## Hf2RuSi2 (space group C2/m, no. 12)
PET-OMAD-S (machine-learned potential) results
volume: 16.2 Å³/atom

## PSeY (space group P2_1/m, no. 11)
PBEsol results
volume: 20.3 Å³/atom

## Hg2OSeTl4 (space group P2/m, no. 10)
PBEsol results
volume: 27.0 Å³/atom

## Ba5O2S4Sr (space group C2/m, no. 12)
HSE06 results
volume: 28.1 Å³/atom